gaseous Ga(CH3)3 by rev-vdW-DF2//r²SCAN+rVV10 (remark: only r2SCAN+rVV10 has a lab check's verdict) -> ΔE for 2 monomers → dimer, per dimer -0.25 eV
gaseous AlFI2 by r²SCAN+rVV10 -> ΔE for 2 monomers → dimer, per dimer -1.94 eV
gaseous InF(C2H5)2 by r²SCAN+rVV10 -> ΔE for 2 monomers → dimer, per dimer -2.10 eV